formula	symmetry	lab value	theory	formation energy [eV/atom]
PbSiO4	I41/amd	-	HSE06 hybrid DFT	-1.68
Li2ThC3N6	R32, No. 155	-	DFT (PBEsol)	-0.65
SnTa3H2	P42/mmc, No. 131	-	r2SCAN meta-GGA	-0.12
Ta2SrBaO7	Immm, No. 71	-	r²SCAN+rVV10	-3.38
Ba3CaTi4O12	P4mm	-	r2SCAN meta-GGA	-3.40
thallium tetrachloroaurate (TlAuCl4)	P-1, No. 2	-	r²SCAN+rVV10	-0.76
Ba8HfSn7O24	R-3m	-	r2SCAN meta-GGA	-2.62
MoTcAl2Si2	P4mm	-	r2SCAN meta-GGA	-0.49
La2Au2Cd	P4/mbm	-	r2SCAN meta-GGA	-0.81
Mg2Zn3Al	P63/mmc	-	r2SCAN meta-GGA	-0.12
ZrICl	P21/m, No. 11	-	HSE06+D3	-1.41
SrPd2Tl2	I4/mmm	-	r2SCAN meta-GGA	-0.41
BPS4	I222	-	r²SCAN+D4	-0.35
antifluorite rubidium telluride	Fm-3m, No. 225	-	r²SCAN+rVV10	-1.19
GaAsH2Cl2	Pmmn, No. 59	-	r²SCAN+D4	-0.65
h-BN	P63/mmc	formation enthalpy -60.7 kcal/mol (hexagonal, 298 K, combustion calorimetry)	rev-vdW-DF2	-1.34